Simulation summary

PbGe [P3m1], on the lattice of SnGe by PBEsol (remark: without LO-TO splitting) → top zone-centre optical mode 262 1/cm
Sn7Se2Te5 [C2/m], +3% shear strain between [100] and [010] by r²SCAN → calculated energy gap 0.00 eV
RuPtAgAl intermetallic [No. 216] by TM → ΔEf -0.14 eV atom⁻¹
tantalum niobium telluride Ta5NbTe6 [No. 189] by PBEsol → density of states N(E) averaged over approximately EF ± 0.4 eV 0.708 states/eV per atom, Voigt–Reuss–Hill shear modulus 64.83 GPa, Hill Young's modulus EH 168.5 GPa, maximum phonon frequency at Γ (simulation cell) 221.6 1/cm, energy relative to the composition-weighted average of NbTe and TaTe in their P-6m2 forms -3.163 meV/atom, ν (Hill average) 0.300